Relaxed structures from a DFT study of these cases:
- solid Ti(C11H21Si2)2(NH2) (C11H21Si2 has SMILES C[Si](C)(C)c1cc[c-]([Si](C)(C)C)c1); molecular crystal
- gaseous Ti(C11H21Si2)2(NH2) (C11H21Si2 has SMILES C[Si](C)(C)c1cc[c-]([Si](C)(C)C)c1)

They can include metastable forms, forms that only their symmetry keeps from distorting, and reference structures, such as a clean host or a free molecule. Many lattices were held, and may come from another functional.

The crystal (Ti(C11H21Si2)2(NH2), net moment 4 μB), relaxed in rev-vdW-DF2 with the lattice free:
{"group": "P2_1/c", "cell": {"a": 12.943, "b": 16.405, "c": 17.26, "beta": 131.39}, "sites": [["C", "4e", 0.0689, 0.5792, 0.8322], ["C", "4e", 0.0708, 0.6126, 0.0976], ["C", "4e", 0.0737, 0.203, 0.338], ["C", "4e", 0.1496, 0.712, 0.676], ["C", "4e", 0.1691, 0.5404, 0.5581], ["C", "4e", 0.1813, 0.1988, 0.1566], ["C", "4e", 0.1902, 0.6079, 0.3796], ["C", "4e", 0.2227, 0.6471, 0.3238], ["C", "4e", 0.2411, 0.0989, 0.9831], ["C", "4e", 0.2667, 0.1299, 0.7456], ["C", "4e", 0.2864, 0.0057, 0.3386], ["C", "4e", 0.294, 0.0235, 0.5209], ["C", "4e", 0.3106, 0.5734, 0.4738], ["C", "4e", 0.368, 0.6354, 0.3859], ["C", "4e", 0.3786, 0.6348, 0.9875], ["C", "4e", 0.4209, 0.5917, 0.4766], ["C", "4e", 0.4287, 0.2223, 0.6964], ["C", "4e", 0.4397, 0.6647, 0.0876], ["C", "4e", 0.4487, 0.6757, 0.9606], ["C", "4e", 0.4492, 0.2276, 0.4569], ["C", "4e", 0.4539, 0.2228, 0.3764], ["C", "4e", 0.4679, 0.0125, 0.1896], ["H", "4e", 0.0006, 0.0264, 0.7095], ["H", "4e", 0.0035, 0.1346, 0.4829], ["H", "4e", 0.0349, 0.5528, 0.1008], ["H", "4e", 0.043, 0.6242, 0.7744], ["H", "4e", 0.0464, 0.6076, 0.8775], ["H", "4e", 0.06, 0.2482, 0.2844], ["H", "4e", 0.0686, 0.6866, 0.5982], ["H", "4e", 0.0692, 0.5525, 0.4805], ["H", "4e", 0.0872, 0.6057, 0.3536], ["H", "4e", 0.111, 0.1461, 0.3299], ["H", "4e", 0.1119, 0.2206, 0.076], ["H", "4e", 0.1217, 0.1964, 0.1815], ["H", "4e", 0.124, 0.7001, 0.4717], ["H", "4e", 0.1367, 0.0928, 0.9068], ["H", "4e", 0.1506, 0.0041, 0.0957], ["H", "4e", 0.1555, 0.2258, 0.4172], ["H", "4e", 0.1706, 0.6027, 0.1177], ["H", "4e", 0.171, 0.667, 0.7324], ["H", "4e", 0.1919, 0.7093, 0.0219], ["H", "4e", 0.1927, 0.1044, 0.6669], ["H", "4e", 0.205, 0.5974, 0.6026], ["H", "4e", 0.2091, 0.0539, 0.2903], ["H", "4e", 0.2119, 0.1368, 0.774], ["H", "4e", 0.2137, 0.1363, 0.1583], ["H", "4e", 0.2274, 0.0777, 0.4864], ["H", "4e", 0.238, 0.1465, 0.0265], ["H", "4e", 0.2433, 0.7192, 0.687], ["H", "4e", 0.2779, 0.5068, 0.0692], ["H", "4e", 0.2801, 0.5371, 0.7863], ["H", "4e", 0.3092, 0.1201, 0.9699], ["H", "4e", 0.349, 0.0848, 0.7945], ["H", "4e", 0.364, 0.1942, 0.619], ["H", "4e", 0.3798, 0.2338, 0.9558], ["H", "4e", 0.3886, 0.035, 0.3879], ["H", "4e", 0.402, 0.0442, 0.5721], ["H", "4e", 0.409, 0.6465, 0.1306], ["H", "4e", 0.428, 0.668, 0.8887], ["H", "4e", 0.429, 0.6594, 0.3682], ["H", "4e", 0.4482, 0.535, 0.3061], ["H", "4e", 0.4516, 0.0574, 0.2283], ["H", "4e", 0.4606, 0.2169, 0.1913], ["H", "4e", 0.4716, 0.0749, 0.9616], ["H", "4e", 0.4774, 0.6851, 0.7504], ["H", "4e", 0.4974, 0.0444, 0.7656], ["N", "4e", 0.2, 0.7394, 0.4928], ["Si", "4e", 0.0926, 0.6883, 0.1902], ["Si", "4e", 0.2546, 0.5471, 0.9181], ["Si", "4e", 0.3011, 0.5018, 0.5534], ["Si", "4e", 0.3342, 0.231, 0.7446], ["Ti", "4e", 0.3359, 0.7202, 0.4791]]}

A free molecule (22 C, 44 H, 1 N, 4 Si and 1 Ti atoms, net moment 1 μB), relaxed in rev-vdW-DF2:
72
pbc="F F F"
H -1.787 -1.548 1.098
H -2.461 -0.05 0.93
H -0.865 -1.415 3.496
H -0.354 -2.808 4.493
H -1.064 -3.077 2.889
H 3.469 -1.227 3.353
H 2.526 -1.69 4.786
H 2.074 -0.241 3.863
H 3.039 -4.109 2.248
H 1.397 -4.758 2.047
H 2.07 -4.538 3.681
H -0.521 -0.14 -4.032
H 0.079 -1.222 -5.313
H 1.228 -0.274 -4.344
H 1.477 -3.858 -4.699
H 1.865 -4.304 -3.017
H 2.712 -2.947 -3.793
H -2.001 -2.574 -2.472
H -1.099 -4.101 -2.316
H -1.577 -3.516 -3.923
H -2.114 2.71 -4.044
H -2.649 4.009 -2.955
H -3.852 3.009 -3.812
H -4.339 0.061 -2.935
H -3.286 -0.68 -1.692
H -2.63 -0.272 -3.295
H -3.971 3.288 -0.185
H -4.23 1.582 0.255
H -5.182 2.312 -1.052
H 1.34 5.119 3.286
H -0.093 5.02 2.231
H 1.523 5.212 1.516
H 0.124 0.982 3.566
H -0.871 2.45 3.656
H 0.608 2.33 4.633
H 3.155 1.347 2.441
H 3.422 2.909 3.242
H 3.522 2.797 1.472
H 2.964 -0.215 0.878
H 2.555 -0.178 -1.768
H 0.288 1.623 -2.69
H 2.142 2.112 -0.816
H -0.278 -2.98 -0.022
H -1.758 2.221 1.107
N -1.623 -0.603 0.751
C -0.4 -2.412 3.465
C 2.449 -1.271 3.77
C 2.022 -4.1 2.671
C 0.284 -0.842 -4.298
C 1.738 -3.455 -3.707
C -1.218 -3.195 -2.931
C -2.877 2.988 -3.299
C -3.322 0.06 -2.507
C -4.181 2.286 -0.592
C 0.963 4.723 2.329
C 0.167 2.078 3.655
C 2.976 2.428 2.356
C 2.224 -0.811 0.346
C 2.01 -0.794 -1.054
C 0.085 1.82 -1.638
C 1.066 2.084 -0.647
C 0.53 -2.255 -0.13
C -0.978 2.14 0.35
C 1.309 -1.73 0.947
C 0.935 -1.684 -1.382
C -1.209 1.862 -1.03
C 0.424 2.268 0.621
Si 1.325 -2.35 2.716
Si 0.412 -2.271 -3.077
Si -2.888 1.772 -1.861
Si 1.145 2.848 2.243
Ti 0.033 0.046 -0.057

A free molecule (22 C, 44 H, 1 N, 4 Si and 1 Ti atoms, net moment 1 μB), relaxed in rev-vdW-DF2:
72
pbc="F F F"
H -2.472 -0.055 0.897
H -1.793 -1.55 1.082
H -0.904 -1.444 3.478
H -0.388 -2.831 4.48
H -1.072 -3.108 2.866
H 3.424 -1.184 3.393
H 2.481 -1.68 4.813
H 2.005 -0.232 3.899
H 3.054 -4.079 2.274
H 1.423 -4.752 2.057
H 2.078 -4.523 3.698
H 1.272 -0.28 -4.334
H -0.479 -0.148 -4.041
H 0.136 -1.232 -5.312
H 2.753 -2.951 -3.766
H 1.526 -3.871 -4.674
H 1.903 -4.304 -2.986
H -1.971 -2.579 -2.483
H -1.07 -4.107 -2.323
H -1.537 -3.519 -3.932
H -2.078 2.72 -4.06
H -2.64 4.011 -2.974
H -3.822 3.003 -3.851
H -4.314 0.052 -2.973
H -3.257 -0.685 -1.731
H -2.603 -0.269 -3.333
H -3.969 3.273 -0.212
H -4.241 1.563 0.207
H -5.175 2.312 -1.103
H 1.303 5.121 3.297
H -0.119 5.026 2.227
H 1.505 5.212 1.529
H 0.063 0.989 3.562
H -0.923 2.463 3.642
H 0.543 2.332 4.638
H 3.118 1.346 2.478
H 3.377 2.907 3.285
H 3.499 2.796 1.516
H 2.957 -0.204 0.903
H 2.572 -0.173 -1.747
H 0.312 1.628 -2.689
H 2.145 2.12 -0.796
H -0.269 -2.98 -0.021
H -1.775 2.218 1.087
N -1.629 -0.606 0.732
C -0.425 -2.434 3.452
C 2.403 -1.253 3.8
C 2.033 -4.085 2.688
C 0.329 -0.849 -4.297
C 1.779 -3.46 -3.683
C -1.185 -3.2 -2.938
C -2.854 2.989 -3.325
C -3.298 0.057 -2.544
C -4.179 2.276 -0.632
C 0.935 4.725 2.337
C 0.112 2.085 3.654
C 2.942 2.427 2.393
C 2.224 -0.804 0.365
C 2.022 -0.79 -1.037
C 0.098 1.822 -1.639
C 1.067 2.089 -0.638
C 0.538 -2.252 -0.123
C -0.986 2.139 0.338
C 1.305 -1.724 0.96
C 0.952 -1.683 -1.372
C -1.203 1.861 -1.045
C 0.412 2.27 0.624
Si 1.31 -2.345 2.727
Si 0.446 -2.275 -3.071
Si -2.874 1.768 -1.891
Si 1.113 2.85 2.254
Ti 0.033 0.047 -0.059
